HgZn2S3 (Fdd2), electrons
functional: HSE06 + spin-orbit coupling
S (600 K, doping 1e+18 cm⁻³): -362 μV/K
S (600 K, doping 1e+19 cm⁻³): -177 μV/K
S (600 K, doping 1e+20 cm⁻³): -56 μV/K

KLi2As (#59), free carriers (electrons)
functional: HSE06 + spin-orbit coupling
S (600 K, doping 1e+18 cm⁻³): -415 μV/K
S (600 K, doping 1e+19 cm⁻³): -224 μV/K
S (600 K, doping 1e+20 cm⁻³): -80 μV/K

Cu2InAlSe2S2 (#1), p-type transport
functional: r2SCAN + spin-orbit coupling
remark: The undoped crystal's own electrons and holes change the coefficient by 10 μV/K or more up to 10¹⁸ per cm³ at 900 K, and the second set's often at heavier doping and lower temperature too. Those values hang on the gap, and on giving electrons and holes the same relaxation time. r2SCAN usually makes a gap too narrow. HSE06 gives these bands a gap of 1.71 eV
S (600 K, doping 1e+18 cm⁻³): 696 μV/K
S (600 K, doping 1e+19 cm⁻³): 498 μV/K
S (600 K, doping 1e+20 cm⁻³): 308 μV/K
S (600 K, doping 1e+21 cm⁻³): 153 μV/K

BaH2TeO2F4 (#31), p-type transport
functional: r2SCAN + spin-orbit coupling
remark: The holes are so heavy that they may hop rather than move in bands, which the calculation assumes
S (600 K, doping 1e+18 cm⁻³): 864 μV/K
S (600 K, doping 1e+19 cm⁻³): 665 μV/K
S (600 K, doping 1e+20 cm⁻³): 467 μV/K
S (600 K, doping 1e+21 cm⁻³): 266 μV/K

TiNbSbO6 (#2), p-type transport
functional: r2SCAN + spin-orbit coupling
S (600 K, doping 1e+18 cm⁻³): 674 μV/K
S (600 K, doping 1e+19 cm⁻³): 476 μV/K
S (600 K, doping 1e+20 cm⁻³): 280 μV/K
S (600 K, doping 1e+21 cm⁻³): 103 μV/K

KMgBO3 (#198), p-type transport
functional: HSE06 + spin-orbit coupling
remark: The holes are so heavy that they may hop rather than move in bands, which the calculation assumes
S (600 K, doping 1e+18 cm⁻³): 819 μV/K
S (600 K, doping 1e+19 cm⁻³): 620 μV/K
S (600 K, doping 1e+20 cm⁻³): 421 μV/K
S (600 K, doping 1e+21 cm⁻³): 219 μV/K

Zn2Si2AsP3 (#5), free carriers (electrons)
functional: r2SCAN + spin-orbit coupling
S (600 K, doping 1e+18 cm⁻³): -581 μV/K
S (600 K, doping 1e+19 cm⁻³): -384 μV/K
S (600 K, doping 1e+20 cm⁻³): -198 μV/K
S (600 K, doping 1e+21 cm⁻³): -68 μV/K

BaZn(CO3)2 (#148), p-type transport
functional: r2SCAN + spin-orbit coupling
remark: The holes are so heavy that they may hop rather than move in bands, which the calculation assumes
S (600 K, doping 1e+18 cm⁻³): 885 μV/K
S (600 K, doping 1e+19 cm⁻³): 687 μV/K
S (600 K, doping 1e+20 cm⁻³): 489 μV/K
S (600 K, doping 1e+21 cm⁻³): 289 μV/K

SrCa2PN (#123), free carriers (electrons)
functional: r2SCAN + spin-orbit coupling
remark: The undoped crystal's own electrons and holes change the coefficient by 10 μV/K or more up to 10¹⁸ per cm³ at 900 K, and the second set's often at heavier doping and lower temperature too. Those values hang on the gap, and on giving electrons and holes the same relaxation time. r2SCAN usually makes a gap too narrow. HSE06 gives these bands a gap of 1.17 eV
S (600 K, doping 1e+18 cm⁻³): -468 μV/K
S (600 K, doping 1e+19 cm⁻³): -276 μV/K
S (600 K, doping 1e+20 cm⁻³): -119 μV/K

Li4NH (#88), p-type transport
functional: HSE06 + spin-orbit coupling
S (600 K, doping 1e+18 cm⁻³): 816 μV/K
S (600 K, doping 1e+19 cm⁻³): 618 μV/K
S (600 K, doping 1e+20 cm⁻³): 419 μV/K
S (600 K, doping 1e+21 cm⁻³): 223 μV/K

BaCu2O2 (#141), free carriers (electrons)
functional: HSE06 + spin-orbit coupling
S (600 K, doping 1e+18 cm⁻³): -471 μV/K
S (600 K, doping 1e+19 cm⁻³): -277 μV/K
S (600 K, doping 1e+20 cm⁻³): -109 μV/K

Ag2MgGeS4 (#82), free carriers (electrons)
functional: HSE06 + spin-orbit coupling
S (600 K, doping 1e+18 cm⁻³): -398 μV/K
S (600 K, doping 1e+19 cm⁻³): -208 μV/K
S (600 K, doping 1e+20 cm⁻³): -71 μV/K

Bi2ZnO4 (#12), free carriers (electrons)
functional: HSE06 + spin-orbit coupling
S (600 K, doping 1e+18 cm⁻³): -572 μV/K
S (600 K, doping 1e+19 cm⁻³): -375 μV/K
S (600 K, doping 1e+20 cm⁻³): -186 μV/K
S (600 K, doping 1e+21 cm⁻³): -50 μV/K

orthorhombic perovskite KCdF3, p-type transport
functional: r2SCAN + spin-orbit coupling
S (600 K, doping 1e+18 cm⁻³): 774 μV/K
S (600 K, doping 1e+19 cm⁻³): 575 μV/K
S (600 K, doping 1e+20 cm⁻³): 377 μV/K
S (600 K, doping 1e+21 cm⁻³): 179 μV/K

MoO3 (#62), free carriers (electrons)
functional: HSE06 + spin-orbit coupling
S (600 K, doping 1e+18 cm⁻³): -686 μV/K
S (600 K, doping 1e+19 cm⁻³): -488 μV/K
S (600 K, doping 1e+20 cm⁻³): -291 μV/K
S (600 K, doping 1e+21 cm⁻³): -104 μV/K

Ag2ZnSiO4 (Pc), electrons
functional: r2SCAN + spin-orbit coupling
remark: The undoped crystal's own electrons and holes change the coefficient by 10 μV/K or more up to 10¹⁸ per cm³ at 900 K, and the second set's often at heavier doping and lower temperature too. Those values hang on the gap, and on giving electrons and holes the same relaxation time. r2SCAN usually makes a gap too narrow. HSE06 gives these bands a gap of 2.18 eV
S (600 K, doping 1e+18 cm⁻³): -450 μV/K
S (600 K, doping 1e+19 cm⁻³): -256 μV/K
S (600 K, doping 1e+20 cm⁻³): -96 μV/K

Sr6HfO8 (#225), p-type transport
functional: r2SCAN + spin-orbit coupling
S (600 K, doping 1e+18 cm⁻³): 848 μV/K
S (600 K, doping 1e+19 cm⁻³): 649 μV/K
S (600 K, doping 1e+20 cm⁻³): 451 μV/K
S (600 K, doping 1e+21 cm⁻³): 252 μV/K

As2P (C2/m), electrons
functional: r2SCAN + spin-orbit coupling
remark: The undoped crystal's own electrons and holes change the coefficient by 10 μV/K or more up to 10¹⁸ per cm³ at 900 K, and the second set's often at heavier doping and lower temperature too. Those values hang on the gap, and on giving electrons and holes the same relaxation time. r2SCAN usually makes a gap too narrow. HSE06 gives these bands a gap of 1.47 eV
S (600 K, doping 1e+18 cm⁻³): -611 μV/K
S (600 K, doping 1e+19 cm⁻³): -414 μV/K
S (600 K, doping 1e+20 cm⁻³): -226 μV/K
S (600 K, doping 1e+21 cm⁻³): -81 μV/K

Mg3AsN (P4/mbm), electrons
functional: r2SCAN + spin-orbit coupling
S (600 K, doping 1e+18 cm⁻³): -576 μV/K
S (600 K, doping 1e+19 cm⁻³): -380 μV/K
S (600 K, doping 1e+20 cm⁻³): -198 μV/K
S (600 K, doping 1e+21 cm⁻³): -69 μV/K

Cs2PtH6 (#225), free carriers (electrons)
functional: r2SCAN + spin-orbit coupling
S (600 K, doping 1e+18 cm⁻³): -688 μV/K
S (600 K, doping 1e+19 cm⁻³): -490 μV/K
S (600 K, doping 1e+20 cm⁻³): -294 μV/K
S (600 K, doping 1e+21 cm⁻³): -116 μV/K

farringtonite Mg3(PO4)2, p-type transport
functional: r2SCAN + spin-orbit coupling
remark: The holes are so heavy that they may hop rather than move in bands, which the calculation assumes
S (600 K, doping 1e+18 cm⁻³): 837 μV/K
S (600 K, doping 1e+19 cm⁻³): 638 μV/K
S (600 K, doping 1e+20 cm⁻³): 440 μV/K
S (600 K, doping 1e+21 cm⁻³): 242 μV/K

LiOH·H2O (C2/m), electrons
functional: r2SCAN + spin-orbit coupling
S (600 K, doping 1e+18 cm⁻³): -509 μV/K
S (600 K, doping 1e+19 cm⁻³): -313 μV/K
S (600 K, doping 1e+20 cm⁻³): -135 μV/K

Dy2B4C (#71), free carriers (electrons)
functional: r2SCAN + spin-orbit coupling
remark: The undoped crystal's own electrons and holes change the coefficient by 10 μV/K or more up to 10²¹ per cm³ at 300 K, up to 10²¹ at 600 K and up to 10²¹ at 900 K, and the second set's often at heavier doping and lower temperature too. Those values hang on the overlap, and on giving electrons and holes the same relaxation time. r2SCAN can close a real gap
S (600 K, doping 1e+18 cm⁻³): -7 μV/K
S (600 K, doping 1e+19 cm⁻³): -7 μV/K
S (600 K, doping 1e+20 cm⁻³): -7 μV/K
S (600 K, doping 1e+21 cm⁻³): -5 μV/K

Bi2PdO4 (P4/ncc), holes
functional: r2SCAN + spin-orbit coupling
remark: The undoped crystal's own electrons and holes change the coefficient by 10 μV/K or more up to 10¹⁹ per cm³ at 300 K, up to 10²⁰ at 600 K and up to 10²⁰ at 900 K, and the second set's often at heavier doping and lower temperature too. Those values hang on the gap, and on giving electrons and holes the same relaxation time. r2SCAN usually makes a gap too narrow. HSE06 gives these bands a gap of 1.43 eV
S (600 K, doping 1e+18 cm⁻³): 21 μV/K
S (600 K, doping 1e+19 cm⁻³): 75 μV/K
S (600 K, doping 1e+20 cm⁻³): 271 μV/K
S (600 K, doping 1e+21 cm⁻³): 114 μV/K